crystal, symmetry, case, method, remark, result
isoferroplatinum (Pt3Fe), -, -, DFT (PBEsol), not the ground state, electronic DOS in a window of about ±0.2 eV centered on the Fermi energy 1.173 states/eV per atom; mean Fermi velocity ⟨v_F⟩ 2.973 10⁵ m/s; spin polarization P close to the Fermi level -37.38 %; G_Hill 92.92 GPa; aggregate Young's modulus Y (VRH) 248.7 GPa; C11 345.9 GPa
ZnLiAl, "P4mm, no. 99", -, DFT-LDA, -, electronic DOS in a window of about ±0.2 eV centered on the Fermi energy 0.348 states/eV per atom; mean Fermi velocity ⟨v_F⟩ 9.163 10⁵ m/s
TaNi, "Pm-3m, no. 221", in the unit cell of TaRu, DFT (PBEsol), -, electronic DOS in a window of about ±0.2 eV centered on the Fermi energy 1.502 states/eV per atom; mean Fermi velocity ⟨v_F⟩ 3.014 10⁵ m/s; C11 133.3 GPa; C12 155.8 GPa; C44 18.90 GPa; largest local spin magnetic moment μ_spin 0.000 μB
NbMoN2, "P-3m1, no. 164", (10-10) plane strained biaxially by +2.4%, DFT (PBEsol), -, electronic DOS in a window of about ±0.2 eV centered on the Fermi energy 0.438 states/eV per atom; mean Fermi velocity ⟨v_F⟩ 5.438 10⁵ m/s
Li2IrZn, "F-43m, no. 216", -, rev-vdW-DF2, -, electronic DOS in a window of about ±0.2 eV centered on the Fermi energy 0.317 states/eV per atom; mean Fermi velocity ⟨v_F⟩ 5.871 10⁵ m/s
NdPt5, "P6/mmm, no. 191", +2% [0001] uniaxial strain, DFT (PBE), -, electronic DOS in a window of about ±0.2 eV centered on the Fermi energy 1.765 states/eV per atom; spin polarization P close to the Fermi level 58.84 %; largest local spin magnetic moment μ_spin 3.033 μB; tension-positive uniaxial stress 5.173 GPa
NiSi, "Fm-3m, no. 225", -, TPSS, -, electronic DOS in a window of about ±0.2 eV centered on the Fermi energy 0.582 states/eV per atom; mean Fermi velocity ⟨v_F⟩ 8.170 10⁵ m/s
TiWO4, "I-4m2, no. 119", (001) plane strained biaxially by -2.25%, r2SCAN meta-GGA, -, electronic DOS in a window of about ±0.2 eV centered on the Fermi energy 0.249 states/eV per atom; elastic strain energy 28.07 meV/atom; mean in-plane stress σ_∥ (positive = tensile) -19.51 GPa